Calculated properties

bare Ag(111), reaction N2H4 → NHNH2* + H* (dissociative adsorption), 1.15 nm² cell | r2SCAN+rVV10 | Bader charge of reacting Ag (TS) 0.17 e | Bader charge of reacting N (TS) -0.51 e | Bader charge of reacting H (TS) -0.12 e